Calculated properties

Zn4CI4 (I4/mmm) | PBEsol | volume: 21.7 Å³/atom
Ga2AlP3 (P3m1) | PBEsol | static k value: 12.0